First-principles data

r2SCAN predicts that a tetragonal FeGa₅(0 0 1) slab in #140 (terminated by 2 Ga, with Fe beneath) has a workfunction of 4.41 eV.
r2SCAN predicts that the (111) surface of CsCl-type LaHg in Pm-3m (ending in half a plane of Hg over La) has a workfunction of 3.03 eV.
r2SCAN predicts that a tetragonal MnCoGa₂(0 0 1) slab in #123 (Ga-terminated, with Co beneath) has a workfunction of 3.71 eV.
r2SCAN predicts that an orthorhombic UPd₂Ga(1 1 0) slab in #62 (PdGa-terminated, with UPd beneath) has a workfunction of 3.87 eV.
r2SCAN predicts that a triclinic Cu₂V₆O₁₅(0 0 1) slab in #2 (terminated by 2 O, with 2 V beneath) has a workfunction of 8.14 eV.
r2SCAN+rVV10 predicts that a monoclinic SrCa₂LaTe₄(1 0 -1) slab in #10 (SrCaTe₂-terminated, with CaLaTe₂ beneath) has a workfunction of 2.62 eV.
r2SCAN gives the (110) surface of Co3InN in Pm-3m (ending in half a plane of Co over CoInN) a workfunction of 4.44 eV.
r2SCAN gives a tetragonal SrRu₂SiP(0 0 1) slab in #107 (terminated by half a layer of Sr, with Si beneath) a workfunction of 1.56 eV.
r2SCAN gives a tetragonal Fe₂NiPdN(1 1 0) slab in #123 (terminated by 2 Fe, with NiPdN beneath) a workfunction of 3.82 eV.
r2SCAN predicts that a monoclinic V₇Al₄₅(0 0 1) slab in #12 (terminated by half a layer of Al, with Al and Al beneath) has a workfunction of 4.19 eV.
r2SCAN gives a rhombohedral Ca₃Ag₂Al₇(10-11) slab in #166 (Ca-terminated, with Al beneath) a workfunction of 2.84 eV.
r2SCAN gives a tetragonal La₂Pd₂In(1 0 0) slab in #127 (terminated by half a layer of In, with Pd beneath) a workfunction of 3.57 eV.
r2SCAN predicts that the (001) surface of LaSn2 in Cmmm (ending in half a plane of La2Sn over 3 Sn) has a workfunction of 2.77 eV.
r2SCAN gives a hexagonal YNi₄B(10-10) slab in #191 (NiB-terminated, with 4 Ni beneath) a workfunction of 5.19 eV.
r2SCAN gives the (111) surface of Heusler Pd2ZrAl in Fm-3m (ending in half a plane of Al over Pd) a workfunction of 4.59 eV.
r2SCAN gives an orthorhombic Y₂Ir₅B₄(1 1 1) slab in #69 (Y-terminated, with B beneath) a workfunction of 3.36 eV.